First-principles data

PBEsol ΔSCF on r2SCAN+rVV10 geometries run on bare GaN(10-10), surface Ga atom (bonded to 3 N, and to O of the adsorbate; level with the adsorbate-free surface's top heavy atom) beside intact adsorbed N2O, coverage 1.01 per nm² (remark: its lab check passed, but had no case like this; its calibration, in a metal, may not carry over) finished: Ga 2p3/2 binding energy (referenced to the vacuum level of the adsorbate-free surface, calibrated to one measured line) = 1121.88 eV
PBEsol ΔSCF on r2SCAN+rVV10 geometries run on OH-terminated β-Ga2O3(010) with 5.8 terminal and 5.8 bridging hydroxyls per nm², surface Ga atom (bonded to 5 O, and to N of the adsorbate; 1.7 Å below the adsorbate-free surface's top heavy atom) beside the adsorbed product of the step O-H* + Ti(NMe2)4 → O-Ti(NMe2)3* + HNMe2, adsorbed at a surface density of 0.73 × 10¹⁴ per cm² (remark: its lab check passed, but had no case like this; its calibration, in a metal, may not carry over; the product may have lower forms) finished: Ga 2p3/2 binding energy (referenced to the vacuum level of the adsorbate-free surface, calibrated to one measured line) = 1121.84 eV
HSE06 ΔSCF on r2SCAN+rVV10 geometries run on bare, unpassivated (110) GaAs, surface Ga atom (bonded to 3 As, and to N of the adsorbate; 0.3 Å below the adsorbate-free surface's top heavy atom; one of 2 alike) beside intact adsorbed Ti(NMe2)4, adsorbed at a surface density of 0.74 × 10¹⁴ per cm² (remark: its lab check passed, but had no case like this; its calibration, in a metal, may not carry over) finished: Ga 2p3/2 binding energy (referenced to the vacuum level of the adsorbate-free surface, calibrated to one measured line) = 1121.78 eV